Computed values

Compound & Symmetry & Functional & Result \\
\hline
Fr2ThF7 & C2/c & DFT (r2SCAN) & average volume per atom 20.1 Å^3/atom \\
GdZnIn & P63/mmc & DFT (r2SCAN) & interband contribution to ε$_{2}$ at 0.5 eV 22; interband contribution to ε$_{2}$ at 0.75 eV 16; interband contribution to ε$_{2}$ at 1 eV 18; interband contribution to ε$_{2}$ at 1.25 eV 25; interband contribution to ε$_{2}$ at 1.5 eV 22; interband contribution to ε$_{2}$ at 2 eV 18 \\
C$_{11}$H$_{14}$BCoF$_{4}$ & Cc & r²SCAN+rVV10 & average volume per atom 9.1 Å^3/atom \\
CsSbBrF3 & P-1 & DFT (r2SCAN) & density of states effective mass for electrons 1.4 m_0; effective DOS N$_{c}$ (T = 300 K) 4e+19 per cm³; energy separation between the two lowest conduction bands 0.59 eV; hole eff. mass 6.4 m_0; m$_{h}$* (DOS) 10 m_0; effective density of states at the valence band edge at 300 K 8.2e+20 per cm³ \\
Ca2TiPt3Ge4 & P-4m2 & DFT (r2SCAN) & V$_{zz}$ at the Ca nucleus 1.05 ×10²¹ V/m²; asymmetry parameter η of the Ca EFG tensor 0.50; magnitude of C$_{Q}$(Ca) 1.03 MHz; highest ν$_{NQR}$(Ca) 0.215 MHz; V$_{zz}$ at the Ti nucleus 0.78 ×10²¹ V/m²; asymmetry parameter η of the Ti EFG tensor 0.00 \\
monoclinic Sm$_{2}$SiO$_{4}$Te & - & DFT (r2SCAN) & NN Si–O separation 1.61 Å; NN Sm–O separation 2.32 Å; NN Sm–Te separation 3.14 Å \\
TiCu$_{5}$Au$_{6}$ & Immm & DFT (r2SCAN) & average volume per atom 14.9 Å^3/atom \\
AgMn$_{2}$Se$_{4}$ & Fd-3m & DFT (r2SCAN) & total magnetic moment per atom 1.00 μB per atom \\
YAgNiF$_{6}$ & P-31c & r²SCAN+U shifted to the HSE06 gap & long-wavelength refractive index 1.52; ε$_{inf}$ 2.31; refractive index at a wavelength of 589 nm 1.53; long-wavelength birefringence 0.032; double refraction for 589 nm light 0.033; Abbe number (ν$_{d}$) 68 \\
NdCrB$_{4}$ & Pbam & DFT (r2SCAN) & elastic constant C$_{11}$ 470 GPa; elastic constant C$_{12}$ 47.2 GPa; elastic constant C$_{13}$ 82.1 GPa; elastic constant C$_{22}$ 466 GPa; elastic constant C$_{23}$ 87.5 GPa; elastic constant C$_{33}$ 359 GPa \\
PuPt & Cmcm & DFT (r2SCAN) & B$_{0}$ 102 GPa \\
Na$_{3}$B$_{3}$O$_{5}$(OH)$_{2}$ & Pnma & DFT (r2SCAN) & E$_{hull}$ 0.0 meV/atom; cohesive energy 5.27 eV/atom; ρ 2.38 g/cm^3 \\